First-principles data

Calculations on the monoclinic Pb4SnSSe4 (010) surface [#12] (8.5-Å-thick slab) with DFT-PBEsol yield a calculated lowest direct bandgap of 0.856 eV.
With DFT (r2SCAN), we obtain for Ru incorporated on the Mg sublattice in NiAs-type MgTe [#194] (on 1 of 24 sublattice sites) a unit-cell parameter a of 4.201 Å, a cell length c of 6.800 Å, an average of the 6 shortest interatomic distances from the doping site of 2.801 Å and a change in average atomic volume of -1.266 %.
Calculations on a neutral Mg-site vacancy (12-fold site) in hexagonal BaMg6Ga4 [#187] (33-atom supercell) with DFT-PBEsol yield an average DOS within approximately ±0.4 eV of the Fermi level of 0.340 states/eV per atom.
With DFT-PBEsol, we obtain for the Hf2AlN MAX phase (11-20) surface [#194] (7.9-Å-thick slab) a vacuum work function of 3.38 eV.
Calculations on neutral In on the Pt site (site 3 of 4) in tetragonal Pt9ZnIn2 [#123] (vs. pure elements, 24 atoms/cell) with OFR2 (remark: doubtful: it includes the strain energy of another functional's geometry) yield a formation energy E_f of -0.11 eV.
With HISS, we obtain for hexagonal ScTe [#194] a calculated Eg of 0.00 eV.
Calculations on Sc incorporated on the Nb sublattice in trigonal Ba3SrNb2O9 [#164] (on 1 of 4 sublattice sites) with DFT (r2SCAN) yield a substitution energy of 3.65 eV.
Calculations on a neutral N-site vacancy in tetragonal ZnHfN2 [#122] (vs. pure elements, 32 atoms/cell) with PET-OMat-S (machine-learned potential) yield a formation energy E_f of 3.00 eV.
Calculations on orthorhombic InGa5P3As3 [#25] with BEEF-vdW yield a calculated largest gap near EF of 0.477 eV and a calculated HOMO-LUMO gap of 0.477 eV.
With DFT-PBEsol, we obtain for trigonal VWAl [#156] a volume per atom of 14.5 Å³/atom.
With DFT (r2SCAN), we obtain for F substituting for O (site 2 of 2) in ScInO3 [R3] (1 in 24) a unit-cell parameter a of 5.477 Å, a cell length c of 14.98 Å, an average of the 4 shortest interatomic distances from the doping site of 2.291 Å and a change in average atomic volume of 0.707 %.
Calculations on Cu incorporated on the Ta sublattice in rhombohedral TaS2 [#166] (on 1 of 8 sublattice sites) with rVV10 yield a unit-cell parameter a of 3.446 Å, a cell length c of 35.59 Å, an average of the 6 shortest interatomic distances from the doping site of 2.499 Å and a change in average atomic volume of 0.719 %.
With hybrid DFT (HSE06), we obtain for the orthorhombic YCu2Zn (100) surface [#62] (6.8-Å-thick slab) a vacuum work function of 4.13 eV.
Calculations on Hg incorporated on the Ga sublattice (site 2 of 2) in rhombohedral Ga2Al3BN6 [#146] (on 1 of 8 sublattice sites) with MACE-MPA-0 (machine-learned potential) yield a substitution energy of 3.89 eV.
Calculations on D03 Mg3Y with DFT (LDA) yield an average DOS within approximately ±0.4 eV of the Fermi level of 0.487 states/eV per atom.
With optB88-vdW, we obtain for the tetragonal IrRh2 (001) surface [#141] (11.4-Å-thick slab) an average DOS within approximately ±0.2 eV of the Fermi level of 1.343 states/eV per atom.